First-principles data

Mg_Al at the (101)[010] symmetric tilt grain boundary in θ-CuAl<sub>2</sub>, Al-site substitution, d = 1.6 Å from the GB plane, GB area per solute 0.92 nm² by r²SCAN (remark: not checked against measurements; a lower structure of the clean boundary exists) -> solute segregation energy, referenced to a substitutional site in bulk CuAl<sub>2</sub> (negative values favour segregation) -0.29 eV
diffusion of O along the fcc Cu Σ5 (310)[001] symmetric tilt GB by PBEsol (remark: the same calculation in r2SCAN missed its lab check) -> relative energy of substitutional O, referenced to the most stable O state there 0.18 eV, E(O_i) − E(most stable O state there) 0.00 eV
adsorbate-free Ru (0001) facet, N atom (in C2H6N; bonded to 2 C, and to 2 Ru of the surface) of the adsorbed product of the step Ta(NMe2)5 → Ta(NMe2)4* + NMe2*, θ = 0.99 nm⁻² by PBEsol ΔSCF on r2SCAN+rVV10 geometries (remark: not checked against measurements; the product may have lower forms) -> ΔE<sub>B</sub>(N 1s) relative to the site-averaged E<sub>B</sub> of N bound to 2 C and Ta in PDMAT vapor, after adding the adsorbate-free surface's work function 0.95 eV
gas-phase dissociation SiMe2(tBu)⁺ → SiMe(tBu) + CH3⁺ by ωB97M-V//ωB97X-D3(BJ) (remark: not checked against measurements) -> D(0 K) 6.46 eV
H_i in amorphous InGaZnO<sub>4</sub>, independent structural model 6 with 168 atoms by r2SCAN + transition-state theory (remark: a learned potential made the glass; not checked against measurements) -> isotope ratio of diffusion coefficients D<sub>H</sub>/D<sub>D</sub> at T = 100 °C 2.0, isotope ratio of diffusion coefficients D<sub>H</sub>/D<sub>D</sub> at T = 200 °C 1.7, isotope ratio of diffusion coefficients D<sub>H</sub>/D<sub>D</sub> at T = 300 °C 1.6, isotope ratio of diffusion coefficients D<sub>H</sub>/D<sub>D</sub> at T = 400 °C 1.5
HfO<sub>2</sub> on Si(110) with an interfacial SiO<sub>2</sub> layer, O atom (bonded to 1 H at 0.97 Å, 1 Si at 1.71 Å and 1 Hf at 2.17 Å; bonded to the added H; 1.4 Å into the amorphous SiO2 from the SiO2/HfO2 interface nearest the channel's lower face) at interstitial H (charge +1; 1.5 Å into the amorphous SiO2 from the SiO2/HfO2 interface nearest the channel's lower face) in a stack by HSE06 ΔSCF (remark: atoms' shifts narrowly missed their lab check; one small model of the interface) -> O 1s chemical shift relative to the same atom in the absence of the defect 3.84 eV
Ni<sub>2</sub>Ga<sub>3</sub> in P-3m1 by r2SCAN + Boltzmann transport (remark: this method missed its lab check) -> electrical resistivity due to phonon scattering at 673 K, current along a 14.4 μΩ-cm, c-axis phonon-limited resistivity at 673 K 21.0 μΩ-cm, directionally averaged electron-phonon resistivity at 673 K 16.1 μΩ-cm
beta-Si<sub>3</sub>N<sub>4</sub>, Sn-for-Si substitution, net magnetization 1 μB (q = -1), 0 μB (q = -2) by HISS (remark: one charge is never the lowest (negative U); it has rearranged away from the named sites; one vibration describes it poorly; such values missed their lab check) -> Huang–Rhys factor on the q = -1 potential energy surface, starting from the q = -2 structure 54, ħω_eff, charge state q = -1, along the -1/-2 configuration coordinate 24 meV, Huang–Rhys factor on the q = -2 potential energy surface, starting from the q = -1 structure 150, ħω_eff, charge state q = -2, along the -1/-2 configuration coordinate 17 meV, PL band width W(0 K) for hole capture by the -2 state 0.43 eV
low-cristobalite SiO<sub>2</sub>(101) carrying 4.9 single silanol (≡Si–OH) sites per nm², etch step (*CH2)(*O)2SiF + HF(g) + HF(g) → (*CH2)(*O)SiF2 + *OH + HF(g) (HF breaking the Si-O back bond, with a second HF as the proton's relay; CH2 in place of one of the site's O neighbours), computational cell spanning 1.63 nm² in the surface plane by r2SCAN+rVV10 -> position of the slab's highest occupied electronic level after the step and loss of any gaseous product (vacuum level set to zero) -8.06 eV, slab LUMO energy vs. vacuum after reaction, with any gas-phase product removed -1.51 eV, outward surface dipole change per cell from before to after the step, with any gas-phase product removed -0.01 e Å
bixbyite In<sub>2</sub>O<sub>3</sub> in Ia-3, Ca-for-In substitution, charge +1, spin 1, on the In site with 6 O at a mean 2.18 Å, about Ci symmetry, nucleus: O with 2 In at 2.15 to 2.23 Å and 1 Ca at 2.37 Å, with the most spin, mean of 2 alike by HSE06 (remark: a lower, rearranged state exists) -> ¹⁷O HFC principal value A<sub>ii</sub> (lowest in magnitude) 36.5 MHz, intermediate-magnitude principal value of the ¹⁷O hyperfine tensor 37.5 MHz, ¹⁷O HFC principal value A<sub>ii</sub> (greatest in magnitude) -134 MHz, core-polarization contribution to the ¹⁷O isotropic hyperfine coupling constant 48.9 MHz
addition reaction RuO<sub>4</sub> + H<sub>2</sub>O → RuO<sub>3</sub>(OH)<sub>2</sub> in the gas phase by PW6B95-D3(BJ)//ωB97X-D3(BJ) (remark: not checked against measurements) -> enthalpy barrier at 298 K with respect to the free reactants on the singlet potential energy surface 128.9 kJ mol⁻¹
gas-phase dissociation SiHMe → SiH + CH3 by B2GP-PLYP-D3(BJ)//ωB97X-D3(BJ) (remark: not checked against measurements) -> bond dissociation energy at 0 K 3.03 eV
rutile TiO<sub>2</sub> with 1 Ti replaced by Sn in a supercell of 8 formula units, epitaxial (110) film fully strained on RuO<sub>2</sub>, C2/m phase by DD-PBE0 on r2SCAN+rVV10 geometries (remark: not checked against measurements) -> calculated energy gap 3.25 eV
a Si dangling bond (backed by three Si) near the interface of HfO2 on Si(001), 0.6 Å into the Si from interface 1, the upper (001) face of Si against HfO2, total charge 0, reaction: Si• + H2O → Si-OH + H by LC-ωPBE (remark: one path at one site in one model; the released atom ends up bonded, not free; an end point may not be fully relaxed; not checked against measurements) -> ΔE<sub>IS</sub> vs. DB⁰ + H<sub>2</sub>O(g) -0.07 eV, energy of the reaction-path end point relative to the neutral dangling bond and H<sub>2</sub>O at infinite separation 0.35 eV
Mo in Im-3m, [111] compression with full transverse and shear relaxation by r²SCAN (remark: past the first instability in r2SCAN) -> deformation energy (12% compressive strain) 303.3 meV atom⁻¹, deformation energy (14% compressive strain) 443.7 meV atom⁻¹, deformation energy (16% compressive strain) 621.9 meV atom⁻¹, deformation energy (18% compressive strain) 840.9 meV atom⁻¹, deformation energy (20% compressive strain) 1112.8 meV atom⁻¹, deformation energy (22% compressive strain) 1453.9 meV atom⁻¹
gaseous IrCl2Br⁻, doublet, anion of: bromodichloroiridium by B2GP-PLYP-D3(BJ)//ωB97X-D3(BJ) (remark: a ground state's spin is unsure) -> E<sub>el</sub>(quartet) − E<sub>el</sub>(doublet) 0.21 eV
Ru(EtCp)2 adsorbed on Si0.5Ge0.5(100)-(2×1), with one H on each dimer atom, intact molecule, surface coverage 0.82 nm^-2 by r2SCAN+rVV10 (remark: one random arrangement of the alloy) -> nearest nonbonded approach of adsorbate Ru to surface H 3.15 Å, largest change in Ru-C bond length on adsorption 0.018 Å
TiB2 in P6/mmm, W on Ti's site by RPBE on r2SCAN geometries (remark: not checked against measurements; may not be converged with the cell's size) -> E<sub>sol</sub>(W), μ_W = E<sub>bulk</sub>(W), μ_Ti = E<sub>bulk</sub>(Ti) 2.01 eV
a free-standing (110) film of 8 cation layers cut from cubic (fluorite, Fm-3m) CeO2, in-plane lattice relaxed, with areas as cut, bare by HSE06 on r2SCAN+rVV10 geometries (remark: not checked against measurements) -> surface energy γ (mean of both faces) 1.10 J m⁻², energy relative to the bulk cubic (fluorite, Fm-3m) phase 357.2 meV per cation, size of the vacuum-level shift from one face to the other 0.00 eV
amorphous HfO<sub>2</sub> with 6.7×10¹⁴ OH/cm², reaction O-H* + SiMe3(NMe2) → O-SiMe3* + HNMe2 (first ligand exchange), cell cross-section 1.19 nm² parallel to the surface by HSE06-D3(BJ)//r2SCAN+rVV10 (remark: r2SCAN+rVV10 missed its lab check on barriers; one patch of a glass that a learned potential made; the saddle covers only part of the step) -> activation energy from the adsorbed state 1.08 eV, transition-state energy relative to the separated reactants -0.16 eV, backward barrier from the adsorbed products 1.42 eV, max(E<sub>j</sub> − E<sub>i</sub>) over all states i and later states j of the reaction path, including the desorbed state 1.08 eV
Pd<sub>5</sub>InSe in P4/mmm, r2SCAN-relaxed structure by PBEsol + Boltzmann transport with a constant mean free path (remark: the same calculation in r2SCAN missed its lab check) -> 295 K ordinary Hall coeff. (low field, B along a, − for electrons, + for holes) -3.30 ×10⁻¹⁰ m³/C, low-field ordinary Hall coeff. (295 K, B ∥ c, n-type negative) -5.17 ×10⁻¹⁰ m³/C, directional mean of the ordinary Hall coefficient for ω<sub>cτ</sub> ≪ 1 at 295 K (R<sub>H</sub> < 0 for electrons) -3.92 ×10⁻¹⁰ m³/C
AlN(0001) with 3/4 ML NH<sub>2</sub> and 1/4 ML NH<sub>3</sub> on the top-layer Al atoms, (cyclopentadienyl)trimethoxohafnium adsorbed, cell footprint 1.00 nm² by r2SCAN+rVV10 (remark: not checked against measurements; the polar slab has an unscreened field) -> E<sub>ads</sub> of the molecule (negative = bound) -0.80 eV
Σ3 [1-10] (11-1)/(-1-15) asymmetrical tilt grain boundary in diamond-structure silicon by HSE06 (remark: not checked against measurements; a lower structure may exist) -> separation work 2.55 J m⁻²
TaN(001)/a-HfO<sub>2</sub>/TaN(001) stack with 4.8 excess O nm⁻² and an interstitial N, d = 1.6 Å from the electrode's outermost plane, interface 1, 8.0×10¹³ cm^-2 by PBEsol (remark: one site in one model) -> Bader electron transfer from the defect to the electrode -1.33, nitrogen Bader charge -1.39 e